Calculated properties

| formula | symmetry | functional | remark | net magnetic moment μ [μB/atom] |
|---|---|---|---|---|
| Cs3VO4 | P21/m | r2SCAN | - | 0.00 |
| LaGdFe2O6 | Pm | r2SCAN | the magnetic order is undecided | 0.70 |
| BaNb4O6 | P4/mmm | r2SCAN | - | 0.00 |
| ScNbB2 | Amm2 | PBEsol | - | 0.00 |